{"formula": "Ni2CuIn", "sg": "Pmmm", "xc": "DFT-PBEsol", "E_f [eV per atom]": -0.04}
{"formula": "In5Al2As4P3", "sg": "R3m", "xc": "SevenNet-l3i5 (machine-learned potential)", "bulk modulus [GPa]": 57}
{"formula": "AgCuSb", "sg": "P4/nmm", "xc": "DFT (r2SCAN)", "near-Fermi-level density of states (DOS, window half-width ≈ 0.4 eV) [states/eV per atom]": 0.300}
{"formula": "FeIr3", "sg": "P4/mmm", "xc": "PBEsol+DMFT", "largest paramagnetic-state d-shell local moment at long times [μB]": 0.786, "instantaneous d-shell moment (maximum over sites) [μB]": 2.036, "quasiparticle mass enhancement": 1.399}
{"formula": "TiMoPtAl", "sg": "Pmmm", "xc": "DFT-PBEsol", "E_f [eV per atom]": -0.65}
{"formula": "NiAs-type barium oxide", "case": "uniaxial [1-100] strain of -2.4%", "xc": "DFT (r2SCAN)", "average transverse strain [%]": 0.804}
{"formula": "Pb4SnS3Se2", "sg": "Imm2", "case": "-3% biaxial strain in the (100) plane", "xc": "hybrid DFT (HSE06)", "E_strained − E_unstrained [meV atom⁻¹]": 17.30, "mean in-plane normal stress in the tension-positive convention [GPa]": -3.735}
{"formula": "Sr2AuAl7", "sg": "P-4m2", "xc": "hybrid DFT (HSE06)", "remark": "doubtful: it includes the strain energy of another functional's geometry", "E_f [eV per atom]": -0.36}
{"formula": "MgYIr2Ga2", "sg": "P-3m1", "case": "biaxially strained by -2% in the (0001) plane", "xc": "DFT-PBEsol", "remark": "without LO-TO splitting", "highest optical phonon frequency at Γ [cm^-1]": 326}
{"formula": "Cs2BaSn2Te4", "sg": "C2/m", "xc": "MS1", "volume [Å^3/atom]": 43.9}
{"formula": "zircon lutetium orthovanadate", "xc": "hybrid DFT (HSE06)", "E_f [eV per atom]": -3.11}
{"formula": "Sr2Ag2SiGe", "sg": "P4mm", "xc": "DFT-PBEsol", "Debye temperature ΘD from the average sound velocity [K]": 247.5}